{"formula": "tungstenite (tungsten disulfide)", "sg": "P63/mmc", "xc": "rev-vdW-DF2", "density [g/cm³]": 7.633, "mean distance to the nearest neighbour [Å]": 2.416, "lattice constant a [Å]": 3.170, "lattice constant c [Å]": 12.40, "mean distance from the S site to its 3 nearest neighbours [Å]": 2.416, "observed": "density 7.5 g/cm³ (tungstenite, hexagonal, 283 K), a = 3.154 Å (2H)"}
{"formula": "Mg5HgO6", "sg": "Cmmm", "xc": "GGA-PBEsol", "density [g/cm³]": 5.514, "mean distance to the nearest neighbour [Å]": 2.110, "lattice constant a [Å]": 4.399, "lattice constant b [Å]": 13.11, "lattice constant c [Å]": 4.366, "mean distance from the Hg site to its 6 nearest neighbours [Å]": 2.253}
{"formula": "In3GaScN5", "sg": "R3m", "xc": "GGA-PBE", "density [g/cm³]": 5.873, "mean distance to the nearest neighbour [Å]": 2.102, "lattice constant a [Å]": 3.485, "lattice constant c [Å]": 42.67, "mean distance from the Sc site to its 4 nearest neighbours [Å]": 2.109}
{"formula": "VMn2Hf", "sg": "Fm-3m", "xc": "GGA-PBEsol", "density [g/cm³]": 10.63, "mean distance to the nearest neighbour [Å]": 2.582, "lattice constant a [Å]": 5.963, "mean distance from the Hf site to its 8 nearest neighbours [Å]": 2.582}
{"formula": "rocksalt lanthanum monoselenide", "xc": "GGA-PBE", "density [g/cm³]": 6.361, "mean distance to the nearest neighbour [Å]": 3.052, "lattice constant a [Å]": 6.105, "mean distance from the Se site to its 6 nearest neighbours [Å]": 3.052, "observed": "a = 6.067 Å (fcc)"}
{"formula": "NiPt", "sg": "R-3m", "xc": "DFT-LDA", "density [g/cm³]": 16.54, "mean distance to the nearest neighbour [Å]": 2.582, "lattice constant a [Å]": 2.664, "lattice constant c [Å]": 12.44, "mean distance from the Ni site to its 12 nearest neighbours [Å]": 2.623}
{"formula": "W2PdNi", "sg": "Pmmm", "xc": "GGA-PBE", "density [g/cm³]": 15.24, "mean distance to the nearest neighbour [Å]": 2.631, "lattice constant a [Å]": 2.694, "lattice constant b [Å]": 3.980, "lattice constant c [Å]": 5.412, "mean distance from the Pd site to its 12 nearest neighbours [Å]": 2.762}
{"formula": "zirconium germanate", "sg": "Pmmm", "xc": "GGA-PBE", "density [g/cm³]": 5.429, "mean distance to the nearest neighbour [Å]": 1.991, "lattice constant a [Å]": 3.101, "lattice constant b [Å]": 6.678, "lattice constant c [Å]": 6.730, "mean distance from the Zr site to its 6 nearest neighbours [Å]": 2.071}
{"formula": "ordered Cd0.5Zn0.5S", "sg": "P-4m2", "xc": "GGA-PBE", "density [g/cm³]": 4.376, "mean distance to the nearest neighbour [Å]": 2.421, "lattice constant a [Å]": 3.997, "lattice constant c [Å]": 5.747, "mean distance from the S site to its 4 nearest neighbours [Å]": 2.464}
{"formula": "gadolinium aluminate", "sg": "R-3c", "xc": "GGA-PBEsol", "density [g/cm³]": 7.538, "mean distance to the nearest neighbour [Å]": 1.969, "lattice constant a [Å]": 5.284, "lattice constant c [Å]": 12.69, "mean distance from the Gd site to its 12 nearest neighbours [Å]": 2.637, "observed": "GdAlO3 (perovskite, Pnma): density 7.44 g/cm³ (from unit-cell volume)"}
{"formula": "Li2MgSi2O6", "sg": "R-3", "case": "at 9 GPa", "xc": "GGA-PBE", "density [g/cm³]": 3.414, "mean distance to the nearest neighbour [Å]": 1.829, "shortest distance from Li to its first shell of neighbours [Å]": 2.006, "longest distance from Li to its first shell of neighbours [Å]": 2.006, "change in volume [%]": -20.01}
{"formula": "GeSc4Te7", "sg": "P-3m1", "xc": "rev-vdW-DF2", "density [g/cm³]": 5.434, "mean distance to the nearest neighbour [Å]": 2.888, "lattice constant a [Å]": 4.130, "lattice constant c [Å]": 23.70, "mean distance from the Sc site to its 6 nearest neighbours [Å]": 2.942}
{"formula": "Ga2AlP3", "sg": "R3", "xc": "GGA-PBE", "density [g/cm³]": 3.439, "mean distance to the nearest neighbour [Å]": 2.381, "lattice constant a [Å]": 6.726, "lattice constant c [Å]": 19.18, "mean distance from the P site to its 4 nearest neighbours [Å]": 2.384}
{"formula": "ThV2H2", "sg": "P6/mmm", "xc": "r²SCAN", "density [g/cm³]": 8.774, "mean distance to the nearest neighbour [Å]": 2.059, "lattice constant a [Å]": 4.342, "lattice constant c [Å]": 3.893, "mean distance from the V site to its 2 nearest neighbours [Å]": 1.947}
{"formula": "Y2Ga2AlN5", "sg": "I4mm", "xc": "GGA-PBE", "density [g/cm³]": 5.739, "mean distance to the nearest neighbour [Å]": 2.026, "lattice constant a [Å]": 3.332, "lattice constant c [Å]": 21.59, "mean distance from the Y site to its 6 nearest neighbours [Å]": 2.369}
{"formula": "Ga4AlAs5", "sg": "I-4", "xc": "GGA-PBE", "density [g/cm³]": 4.768, "mean distance to the nearest neighbour [Å]": 2.485, "lattice constant a [Å]": 9.084, "lattice constant c [Å]": 5.744, "mean distance from the As site to its 4 nearest neighbours [Å]": 2.488}
{"formula": "body-centered cubic magnesium", "xc": "GGA-PBE", "density [g/cm³]": 1.770, "mean distance to the nearest neighbour [Å]": 3.094, "lattice constant a [Å]": 3.572, "mean distance from the Mg site to its 8 nearest neighbours [Å]": 3.094, "observed": "Mg (P63/mmc): density 1.738 g/cm³ (at STP)"}
{"formula": "Pt2CoNi", "sg": "P2/m", "xc": "GGA-PBEsol", "density [g/cm³]": 16.17, "mean distance to the nearest neighbour [Å]": 2.607, "lattice constant a [Å]": 4.492, "lattice constant b [Å]": 2.669, "lattice constant c [Å]": 4.639, "β of the conventional cell [°]": 110.4}
{"formula": "In4ScAlN6", "sg": "P3m1", "xc": "GGA-PBEsol", "density [g/cm³]": 5.908, "mean distance to the nearest neighbour [Å]": 2.070, "lattice constant a [Å]": 3.456, "lattice constant c [Å]": 16.72, "mean distance from the Sc site to its 4 nearest neighbours [Å]": 2.084}
{"formula": "Al5As2Sb3", "sg": "R3m", "xc": "GGA-PBE", "density [g/cm³]": 3.923, "mean distance to the nearest neighbour [Å]": 2.577, "lattice constant a [Å]": 4.268, "lattice constant c [Å]": 52.31, "mean distance from the Al site to its 4 nearest neighbours [Å]": 2.616}
{"formula": "ordered MgSn0.5Si0.5N2", "sg": "Ama2", "xc": "GGA-PBEsol", "density [g/cm³]": 4.267, "mean distance to the nearest neighbour [Å]": 1.868, "lattice constant a [Å]": 6.664, "lattice constant b [Å]": 6.683, "lattice constant c [Å]": 8.788}
{"formula": "PbHgSe2", "sg": "P-6m2", "xc": "r2SCAN+rVV10", "density [g/cm³]": 6.588, "mean distance to the nearest neighbour [Å]": 2.702, "lattice constant a [Å]": 4.295, "lattice constant c [Å]": 17.85, "mean distance from the Hg site to its 3 nearest neighbours [Å]": 2.562}
{"formula": "NiCu", "sg": "Pm-3m", "xc": "GGA-PBEsol", "density [g/cm³]": 9.354, "mean distance to the nearest neighbour [Å]": 2.416, "lattice constant a [Å]": 2.789, "shortest distance from Ni to another atom [Å]": 2.416}
{"formula": "Sb2Ti2O7", "sg": "Fd-3m", "xc": "GGA-PBEsol", "density [g/cm³]": 5.724, "mean distance to the nearest neighbour [Å]": 2.025, "lattice constant a [Å]": 10.15, "mean distance from the Ti site to its 6 nearest neighbours [Å]": 1.960}
{"formula": "ScTaBO", "sg": "P-6m2", "xc": "GGA-PBEsol", "density [g/cm³]": 8.794, "mean distance to the nearest neighbour [Å]": 2.246, "lattice constant a [Å]": 3.150, "lattice constant c [Å]": 11.11, "mean distance from the B site to its 6 nearest neighbours [Å]": 2.273}
{"formula": "In6MoO12", "sg": "R-3", "xc": "GGA-PBEsol", "density [g/cm³]": 6.934, "mean distance to the nearest neighbour [Å]": 2.020, "lattice constant a [Å]": 9.514, "lattice constant c [Å]": 8.953, "mean distance from the Mo site to its 6 nearest neighbours [Å]": 1.924}
{"formula": "LiBiHf2O6", "sg": "P4/mmm", "xc": "GGA-PBE", "density [g/cm³]": 8.012, "mean distance to the nearest neighbour [Å]": 2.212, "lattice constant a [Å]": 4.093, "lattice constant c [Å]": 8.276, "mean distance from the Hf site to its 6 nearest neighbours [Å]": 2.065}
{"formula": "PtPdRu2Si4", "sg": "Pm", "xc": "GGA-PBE", "density [g/cm³]": 8.955, "mean distance to the nearest neighbour [Å]": 2.429, "lattice constant a [Å]": 5.612, "lattice constant b [Å]": 3.161, "lattice constant c [Å]": 6.439, "β of the conventional cell [°]": 90.10}
{"formula": "CsScHf2O6", "sg": "P4/mmm", "xc": "GGA-PBE", "density [g/cm³]": 7.526, "mean distance to the nearest neighbour [Å]": 2.198, "lattice constant a [Å]": 4.116, "lattice constant c [Å]": 8.218, "mean distance from the Sc site to its 12 nearest neighbours [Å]": 2.726}
{"formula": "Ge2ZrSnO6", "sg": "Amm2", "xc": "GGA-PBEsol", "density [g/cm³]": 5.547, "mean distance to the nearest neighbour [Å]": 2.015, "lattice constant a [Å]": 3.949, "lattice constant b [Å]": 7.965, "lattice constant c [Å]": 8.589, "mean distance from the Ge site to its 4 nearest neighbours [Å]": 2.320}
{"formula": "cobalt", "sg": "Fm-3m", "xc": "GGA-PBEsol", "density [g/cm³]": 9.427, "mean distance to the nearest neighbour [Å]": 2.449, "lattice constant a [Å]": 3.463, "mean distance from the Co site to its 12 nearest neighbours [Å]": 2.449, "observed": "density 8.8 g/cm³ (fcc, 298 K), a = 3.544 Å (β, face-centered cubic, powder, 291 K, annealed at 793-823 K and quenched, X-ray diffraction)"}
{"formula": "RuTiCN", "sg": "P3m1", "xc": "r²SCAN", "density [g/cm³]": 7.250, "mean distance to the nearest neighbour [Å]": 2.049, "lattice constant a [Å]": 2.910, "lattice constant c [Å]": 10.93, "mean distance from the Ti site to its 6 nearest neighbours [Å]": 2.145}